We ran RPBE on the P-doped Σ5 (001) twist grain boundary of bcc Mo (segregant areal density 1.01 nm^-2) (remark: the same calculation in r2SCAN missed its lab check) and found that its energy change on moving the solute from its most stable bulk Mo site to the most stable segregation site (negative if bound) is -1.58 eV.